| Formula | Space group | Case | Theory | Remark | Result |
|---|---|---|---|---|---|
| Sn2Ge3SSe4 | R3m | +2.4% biaxial strain in the (10-10) plane | HSE06 | - | unit-cell parameter c 54.06 Å; ρ 5.301 g/cm^3; average nearest-neighbor distance 2.662 Å; shortest Se–neighbor distance in the first coordination shell 2.622 Å; distance from selenium to the furthest atom in its first coordination sphere 3.171 Å; (10$\bar{1}$0) out-of-plane strain -1.679 % |
| PbCuF$_{4}$ | C2/m, no. 12 | - | HSE06 | - | harmonic average of the effective mass of holes over crystal directions 1.962 m₀; largest single-site spin moment (m$_{max}$) 0.798 Bohr magnetons |
| Co$_{3}$AgNi$_{4}$ | P4/mmm, no. 123 | - | PBEsol | - | formation energy per atom 0.1 eV per atom |
| Ni7PtSn8 | P-3m1 | -2.25% uniaxial strain along [1-100], other dimensions held | SOGGA | - | average DOS within approximately ±0.4 eV of the Fermi level 0.458 states/eV per atom |
| LiRuSe$_{3}$ | R$\bar{3}$, no. 148 | - | vdW-DF | doubtful: it includes the strain energy of another functional's geometry | formation energy per atom -0.4 eV per atom |
| HfRu3Si4 | Pm | - | PBEsol | - | cell volume per atom 15 A^3/atom |
| Mg$_{3}$Hg$_{4}$STe$_{6}$ | R3m, no. 160 | - | PBEsol | - | formation energy per atom -0.5 eV per atom |
| WSiC$_{2}$ | R3m, no. 160 | -0.8% axial strain in the [1$\bar{1}$00] direction | LDA | - | average DOS within approximately ±0.2 eV of the Fermi level 0.397 states/eV per atom; average Fermi velocity 3.457 10⁵ m/s |